Computed values

Mg substituting for Ru at the Σ3 (112)[11̄0] symmetric tilt grain boundary in RuAl with the CsCl structure, solute coverage of one atom per 0.87 nm²; r²SCAN (remark: not checked against measurements; the host has moments that may be an artifact); solute segregation energy to the energetically preferred site from a substitutional site in bulk RuAl (negative if bound): -0.42 eV